DFT results

We ran PBE0-D3(BJ)//ωB97X-D3(BJ) on gaseous LaCl (name: lanthanum monochloride) (remark: not checked against measurements; a ground state's spin is unsure) and found that its adiabatic IE is 5.66 eV, its E(neutral) − E(anion) with both at the neutral equilibrium geometry is 0.89 eV and its adiabatic electron affinity is 0.94 eV.
We ran RPBE//r2SCAN+rVV10 on the reaction Mg(py)* + 2 Cl* → Mg vacancy + MgCl2(py)(g) (py = pyridine) at a top Mg atom (originally bonded to 5 Cl) on MgCl2(10-14) surface (cell area 1.56 nm²) (remark: not checked against measurements) and found that its etch product desorption energy is 1.48 eV.
When the gas-phase electron-impact dissociative ionization SnH2(OH) + e⁻ → OH⁺ + SnH2 + 2e⁻ is calculated with ωB97M-V//ωB97X-D3(BJ) (remark: not checked against measurements), the 0 K thermochemical limit for the reaction is 15.70 eV.
When an O atom (bonded to 3 In and 1 Zn; to 3 In without the defect; 3.87 Å from the defect) at interstitial H (charge +1; as a hydroxyl; nearest metals Zn at 2.4 Å, In at 2.6 Å, Ga at 2.6 Å, In at 2.8 Å and In at 3.1 Å) in amorphous In-Ga-Zn oxide (In:Ga:Zn = 5:1:3) is calculated with r2SCAN (remark: not checked against measurements; a learned potential made the glass; without the cell's charged background, about 0.2 eV higher per unit of positive charge; with the core hole its sign may differ), the O 1s binding energy shift in the initial-state approximation, relative to the O mean in the pristine film is 0.49 eV and the defect-induced initial-state shift in the O 1s binding energy of the same atom is 0.50 eV.
We ran r2SCAN+rVV10 on monoclinic P21/c ZrO2 with 6.25% cation-site Al doping and 1.56% of O sites vacant for charge compensation (+3% biaxial strain relative to the polar phase's (001) plane, lowest-energy orientation for this phase, one Zr30Al2O63 SQS cell) and found that its mean Bader charge on Al atoms is 2.59 e, its mean Bader charge on Zr atoms is 2.68 e and its mean Bader charge on O atoms is -1.36 e.
When tris(dimethylamino)silane adsorbed on a full inhibitor layer of (dimethylamino)trimethylsilane (bound by SiMe3(NMe2) + H* → SiC3H9* + C2H7N; 2.8 per nm²) on amorphous SiO2 with 4.1 OH per nm² (1.45 nm² cell, gas at 10 Pa) is calculated with transition-state theory on ωB97M-V//r2SCAN+rVV10 (remark: not checked against measurements; one patch of a glass that a learned potential made; the slab has a lower form; with estimated vibrations), the log10 of the equilibrium fractional coverage of the molecular (non-dissociated) precursor state at 250 °C, ignoring its reactions is -8.2.
When Hf substituting for Si in 3C-silicon carbide (charge-neutral) is calculated with HSE06 (remark: from a small supercell, whose images affect the defect strongly), the Hf-C bond length (4 nearest C atoms) is 2.08 Å and the Hf–C stretching force constant for the 4 nearest C neighbors is 15.9 eV/Å².
We ran r2SCAN on an O atom (bonded to 2 Ga and 1 Zn; 3.00 Å from the defect) at an O vacancy (charge 0; the missing O was bonded to 2 In and 1 Ga; nearest metals Ga at 1.6 Å, In at 1.7 Å, In at 2.2 Å, Zn at 3.8 Å and In at 3.9 Å) in a-In–Ga–Zn–O with cation ratio In:Ga:Zn = 2:1:1 (remark: not checked against measurements; a learned potential made the glass; with the core hole its sign may differ) and found that its O 1s binding energy shift in the initial-state approximation, relative to the O mean in the pristine film is 0.31 eV and its defect-induced initial-state shift in the O 1s binding energy of the same atom is -0.04 eV.
We ran ωB97M-V//ωB97X-D3(BJ) on gaseous TiF2(NMe2) (name: (dimethylamido)difluorotitanium) (remark: a ground state's spin is unsure) and found that its Ti(3d) character of the attached electron's orbital at the anion's equilibrium geometry is 91 %, its portion of the geometry-optimised anion's extra-electron orbital falling outside the shells occupied in the free atoms is 5 % and its root-mean-square orbital radius r_rms of the excess electron (relaxed anion) is 1.1 Å.
We ran harmonic transition-state theory on RPBE//rev-vdW-DF2 on dissociation of adsorbed CN into C* and N* on Ni(111) and found that its log10 k_fwd (s⁻¹) at 200 °C is -7.8, its log10 k_fwd (s⁻¹) at 300 °C is -4.2, its log10 k_fwd (s⁻¹) at 400 °C is -1.7 and its log10 of the reverse rate constant in s⁻¹ at 300 °C, per site at unit coverages is 1.3.
We ran rev-vdW-DF2 on an ordered monolayer of the alkyne C14H26 (Ge-H* + R-C≡CH → Ge-CH=CHR*, R = dodecyl) on H-terminated Ge(100)-(2×1) (one H per dimer atom) (3.13 molecules/nm², 1 per cell) (remark: this kind of calculation missed its lab check) and found that its ML thickness (top atom of uncoated substrate to top atom of film, leaving out H) is 10.4 Å.
When the gas-phase dissociative ionization e⁻ + AuMe → Au⁺ + CH3 + 2 e⁻ is calculated with r2SCAN-D4//ωB97X-D3(BJ) (remark: not checked against measurements), the 0 K thermochemical limit for the reaction is 12.30 eV.
When non-polar orthorhombic (Pbcn) HfO2 with La on 3.12% of the cation sites and Ta on 3.12% of the cation sites (stress-free, one quasi-random Hf30LaTaO64 cell) is calculated with r2SCAN+rVV10, the mean Bader charge on La atoms is 2.17 e, the mean Bader charge on Hf atoms is 2.74 e, the mean Bader charge on Ta atoms is 3.05 e and the mean Bader charge on O atoms is -1.36 e.
When the gas-phase reaction BiH3 + NH3 → BiH2(NH2) + H2 is calculated with PBE0-D3(BJ) (remark: not checked against measurements), the ΔH(298 K) of reaction is 49.3 kJ/mol and the ΔS of reaction at T = 298 K and p = 1 bar is -8 J/(mol K).
We ran transition-state theory on optB88-vdW//r2SCAN+rVV10 on the reaction MoO2Cl2 → MoO2Cl* + Cl* at a full inhibitor layer of pyridine (bound by pyridine → pyridine*; 2.5 per nm²) on clean Ru(0001) surface (1.57 nm² surface unit cell, gas-phase pressure of 10 Pa) (remark: not checked against measurements; a lower path may exist; from a constrained structure, not a true saddle; the inhibitors move aside, over an unknown barrier; the top may be a constrained point on the way into the layer; with estimated vibrations) and found that its log10 of the net turnover frequency in s⁻¹ at 250 °C, neglecting competing reactions is -0.3, its log10 of the net turnover frequency in s⁻¹ at 400 °C, neglecting competing reactions is 2.5 and its log10 of the net turnover frequency in s⁻¹ at 550 °C, neglecting competing reactions is 2.3.
We ran HSE06 on an O vacancy with added N near the interface of amorphous Al2O3 on amorphous InGaZnO4 (1.6 Å into the amorphous InGaZnO4 from interface 2) (remark: one site in one model) and found that its net spin moment of the cell at charge +3 is 2 Bohr magnetons, its d(N–O), shortest bond of the N atom, q = +3 is 1.223 Å, its q_IAO(N), charge state +3 is -0.42 e and its largest Hirshfeld-projected spin on any one atom, an N atom, charge state +3 is 0.92 Bohr magnetons.
When a (001) superlattice of perovskite SrTiO3 and BaTiO3 (1 and 1 cation planes in turn, stress-free, space group Cm, pseudocubic axes a ≤ b) is calculated with PBEsol on r2SCAN+rVV10 geometries (remark: this method missed its lab check), the high-frequency dielectric constant along a is 6.11, the b-axis optical permittivity is 6.11 and the optical permittivity ε_∞ along c is 6.14.
When an In atom (with a share of the trapped electrons; neighbours O at 2.10, 2.10, 2.16, 2.43 and 2.59 Å; nearest metal Ga at 2.60 Å; 2.71 Å from the defect) at interstitial H (charge -1; as a hydroxyl; nearest metals Zn at 2.4 Å, In at 2.7 Å, Ga at 2.7 Å, Zn at 2.7 Å and In at 2.8 Å) in amorphous In-Ga-Zn oxide (In:Ga:Zn = 1:3:2) is calculated with HSE06 ΔSCF on r2SCAN geometries (remark: not checked against measurements; a learned potential made the glass; metals trap two of the electrons, and in HSE06 such forms are almost never as stable as charge +1; includes a lasting rearrangement of the glass; without the cell's charged background, about 0.2 eV higher per unit of positive charge), the XPS chemical shift ΔE_b of the In 3d level relative to its mean in the defect-free film is -0.91 eV.
We ran r2SCAN+rVV10 on the reaction Si-CH3 + H2 → Si-H + CH4 of one molecule with one Si-CH3 bond in porous OSG (SiCOH) network of composition Si27C18O45H54 with three Si atoms for every two methyl groups (at a typical Si–C linkage of 1.84 Å, target Si bonded to 3 O and 1 C, leaving C to 3 H and 1 Si, with Si–C–X angles of 111°, 111° and 112°) (remark: this method missed its lab check on reaction energies; the glass is a bond-switching model) and found that its ΔG of reaction with the byproduct outgassed at 25 °C, 1 bar per gas is 0.06 eV, its ΔG of reaction with the byproduct outgassed at 400 °C, 1 bar per gas is 0.03 eV and its ΔG of reaction with the byproduct outgassed at 900 °C, 1 bar per gas is 0.04 eV.
When an O atom (bonded to 3 In and 1 Zn; 2.75 Å from the defect) at an O vacancy (charge +2; the missing O was bonded to 2 In and 1 Ga; nearest metals In at 2.0 Å, In at 2.2 Å, Ga at 2.3 Å, In at 3.6 Å and Zn at 3.8 Å) in a-In–Ga–Zn–O with cation ratio In:Ga:Zn = 10:1:1 is calculated with LAK on r2SCAN geometries (remark: such values missed their lab check; a learned potential made the glass; includes a lasting rearrangement of the glass), the oxygen-17 quadrupolar coupling C_Q is 1.21 MHz.
When a vacuum-separated Hf0.5Zr0.5O2 (100) slab containing 6 cation planes and constructed from the antipolar orthorhombic structure (space group Pbca) (cations ordered in alternating Hf and Zr planes, 2 H2O added to each face of the 27 Å² surface cell, Miller indices for a 10.0 × 5.2 × 5.1 Å cell) is calculated with r2SCAN+rVV10 (remark: not checked against measurements; sensitive to the arrangement of H), the absolute vacuum-level difference between the two surfaces is 0.00 eV and the ΔIP vs. bare film (bulk VBM reference, mean of both surfaces) is -0.50 eV.
When gaseous Mo(OH)2Br2 is calculated with PBE0-D3(BJ)//ωB97X-D3(BJ) (remark: the singlet is spin-contaminated, so the true gap may be twice this), the singlet–triplet gap (E_S − E_T) is 35.6 kJ/mol.
When missing O atom near the interface of a HfO2 film on Si(001) (HfO2 on the top face of Si(001), site bonded to 2 Hf plus 1 Si in the amorphous HfO2, 1.1 Å from interface 1) is calculated with HSE06 (remark: one site in one model), the net spin moment of the cell at charge 0 is 0.00 Bohr magnetons and the minimum Si-Hf distance across the vacancy (q = 0) is 3.08 Å.
We ran PBEsol on W diffusing interstitially in monoclinic hafnium dioxide (P21/c) (path: the lowest for long-range travel along one line, charge +2) (remark: a change of spin could lower the barrier; a rival form or path lies close; not checked against measurements) and found that its ΔP_min, lowest principal value of the transition-state elastic dipole tensor less the orientational average of the ground-state one (P > 0 for expansion) is -0.2 eV, its intermediate principal component of the activation elastic dipole, saddle point minus orientation-averaged ground state (positive if it expands the crystal) is 10.1 eV and its max. principal value of the migration dipole tensor, transition state minus orientational average of the ground state (> 0 for expansion) is 15.4 eV.